First-principles data

r2SCAN gives a neutral vanadium vacancy defect (site 3 of 7) in orthorhombic V₁₅Co (space group Cmmm) (32-site supercell) a mean outward relaxation of the nearest neighbours around the defect of -0.113 Å and a displacement d_max of the most displaced host atom of 0.116 Å.
PBEsol predicts that a neutral niobium-on-rhodium antisite (site 4 of 4) in tetragonal ScNb₂Rh₉ (space group P4/mmm) (pure-element reservoirs, 48-atom supercell) has a formation energy of 0.50 eV.
r2SCAN gives tetragonal SmCuSb₂ (space group P4/nmm) a net magnetic moment μ of 1.39 μB/atom.
PET-OMat-S (machine-learned potential) gives monoclinic Co₆Ga₄SnGe₃ (space group C2) a formation energy from the elements of -0.17 eV per atom.
PBEsol gives the orthorhombic Au₂Cu (010) surface (space group Pnma) (4.0 Å thick film) a surface energy γ of 1.33 J/m^2.
vdW-DF2 gives antimony-site titanium in rhombohedral KB₂SbO₆ (space group R-3) (1 out of 4) a total spin magnetic moment of the cell of 1 Bohr magnetons and a largest local magnetic moment (spin contribution) of 0.112 Bohr magnetons.
HSE06 gives a neutral Rh vacancy in Ca2Rh (space group I4/mcm) (24-atom cell, Ca-rich) (remark: doubtful: it includes the strain energy of another functional's geometry) a formation energy of 0.23 eV.
WC gives the (100) surface of Ruddlesden-Popper Ba2ZrO4 (space group I4/mmm) (10.4 Å film) an electron affinity of 0.45 eV.
r2SCAN gives rhombohedral La₈Ge₃AsTe₄ (space group R-3m) an average DOS within approximately ±0.4 eV of the Fermi level of 0.241 states/eV per atom.
rev-vdW-DF2 predicts that a neutral aluminum-on-antimony antisite in tetragonal ordered AlP₀.₈Sb₀.₂ (space group I-4) (40-site supercell) has a total spin magnetic moment of the cell of 1.998 Bohr magnetons and a largest local magnetic moment (spin contribution) of 0.157 Bohr magnetons.
HSE06+D3(BJ) predicts that a neutral zirconium vacancy defect in trigonal Hf₂ZrS₄Te₂ (space group P3m1) (pure-element reservoirs, 36-atom supercell) (remark: doubtful: it includes the strain energy of another functional's geometry) has a formation energy of 5.49 eV.
r2SCAN gives a neutral oxygen vacancy defect (next to 2 Mg and 4 Zn) in orthorhombic Mg₃Cd₃Zn₂O₈ (space group Amm2) (pure-element reservoirs, 32-atom supercell) (remark: doubtful: it includes the strain energy of another functional's geometry) a formation energy of 5.27 eV.